LDA predicts that a 2D sheet of 1T-TiS2 (P-3m1, #164) (2-layer-thick film) has an electronic density of states near the Fermi level (within about 0.2 eV) of 0.166 states/eV per atom. PBEsol gives the (110) surface of Zr2Ta2Rh (I4/mmm, #139) (slab thickness = 9.4 Å) an electronic density of states near the Fermi level (within about 0.2 eV) of 0.929 states/eV per atom. HSE06 gives Ti2RhSi2 (C2/m, #12) an electronic density of states near the Fermi level (within about 0.2 eV) of 0.434 states/eV per atom. HSE06 gives the (100) surface of YTi2Ga2 (I4/mmm, #139) (slab thickness = 6.0 Å) (remark: doubtful: the cells may be in different spin or electronic states, so their differences needn't come from the stated change) an electronic density of states near the Fermi level (within about 0.2 eV) of 0.471 states/eV per atom, a spin polarization P close to the Fermi level of -10.45 % and a largest atomic spin magnetic moment of 1.615 μ_B. HSE06 gives the (100) surface of Pt4Zn3Ga (I4/mmm) (6.0 Å film) an electronic density of states near the Fermi level (within about 0.2 eV) of 0.273 states/eV per atom. HSE06 predicts that MgZr2Pt (P4mm, #99) has an electronic density of states near the Fermi level (within about 0.2 eV) of 0.408 states/eV per atom and a mean Fermi velocity ⟨vF⟩ of 5.869 10⁵ m/s. SOGGA gives Ru2CoAl3 (P-3m1) an electronic density of states near the Fermi level (within about 0.2 eV) of 0.747 states/eV per atom. HSE06 predicts that the (010) surface of MgRhSi2 (Cmcm, #63) (slab thickness = 8.9 Å) has an electronic density of states near the Fermi level (within about 0.2 eV) of 0.269 states/eV per atom. PBEsol gives a (0001) surface slab of NiCu2Al2 (thickness: approx. 10 Å, indexing: ordered cell) an electronic density of states near the Fermi level (within about 0.2 eV) of 0.623 states/eV per atom. HSE06 gives ScRhPtSn (I-4m2) an electronic density of states near the Fermi level (within about 0.2 eV) of 0.182 states/eV per atom and a mean Fermi velocity ⟨vF⟩ of 4.617 10⁵ m/s. r2SCAN predicts that TiFeCuAl (F-43m, #216) has an electronic density of states near the Fermi level (within about 0.2 eV) of 0.739 states/eV per atom and a mean Fermi velocity ⟨vF⟩ of 3.411 10⁵ m/s. MS-PBEl gives the (110) surface of ZrNbMn2 (Fm-3m, #225) (slab thickness = 8.7 Å) an electronic density of states near the Fermi level (within about 0.2 eV) of 0.960 states/eV per atom, a spin polarization P close to the Fermi level of -19.27 % and a largest atomic spin magnetic moment of 3.246 μ_B. WC gives CdO (P63/mmc) an electronic density of states near the Fermi level (within about 0.2 eV) of 0.160 states/eV per atom and a mean Fermi velocity ⟨vF⟩ of 1.707 10⁵ m/s. vdW-DF3-opt2 predicts that the (101) surface of WPtAu (P4/nmm, #129) (slab thickness = 8.1 Å) has an electronic density of states near the Fermi level (within about 0.2 eV) of 0.637 states/eV per atom. HSE06+D3(BJ) gives a 2D sheet of ScHCl (R-3m, #166) (2-layer-thick film) an electronic density of states near the Fermi level (within about 0.2 eV) of 0.156 states/eV per atom. SOGGA gives Ti5Ru3 (P4/mmm, #123) an electronic density of states near the Fermi level (within about 0.2 eV) of 0.742 states/eV per atom.